Simulation summary

[r2SCAN+rVV10] Ta₂Se₅ (R-3m, No. 166): formation energy per atom = -0.6 eV/atom
[r2SCAN+rVV10] MnNb2S4 (P-3m1): formation energy per atom = -1.2 eV/atom
[r2SCAN+rVV10] CuC (Cmcm, No. 63): formation energy per atom = 0.8 eV/atom
[r2SCAN+rVV10] GeV3OS4 (P3): formation energy per atom = -1.2 eV/atom
[r²SCAN] Ba₂HfReN₅ (I4/mmm, No. 139): formation energy per atom = -1.2 eV/atom
[r²SCAN] MgAl₂GeN₄ (Pc, No. 7): formation energy per atom = -1.2 eV/atom
[r²SCAN] BaZnSnSe₄ (I-4, No. 82): formation energy per atom = -1.1 eV/atom
[r2SCAN+U] CuAuCrO₅ (Pnma, No. 62): formation energy per atom = -1.1 eV/atom
[r2SCAN+rVV10] AgNbSiS₄ (Amm2, No. 38): formation energy per atom = -0.7 eV/atom
[r2SCAN+rVV10] Bi2O5 (C2/c), no spin: formation energy per atom = -0.8 eV/atom
[r²SCAN] Li3Be2(PO4)F4 (I-4): formation energy per atom = -3.0 eV/atom
[r2SCAN+rVV10] CoSc₂VN₄ (P-1, No. 2): formation energy per atom = -1.4 eV/atom
[r2SCAN+U] Er₈Mn₇O₂₄ (P-1, No. 2): formation energy per atom = -3.1 eV/atom
[r²SCAN] BaTaAg (P2₁/m, No. 11): formation energy per atom = -0.1 eV/atom
[r2SCAN+rVV10] Cr2Bi3 (Pm): formation energy per atom = 0.1 eV/atom
[r2SCAN+rVV10] SnVO3F (P21): formation energy per atom = -2.5 eV/atom